ScBiO3 (space group Cc) (-1.5% biaxial strain in the (001) plane) was studied in PET-OMAD-S (machine-learned potential) (remark: without LO-TO splitting), where its highest zone-center phonon frequency equals 655 cm⁻¹.